Computed values

1. Na$_2$Y$_2$SnTe$_5$ in R3m: r²SCAN calculated band gap 1.09 eV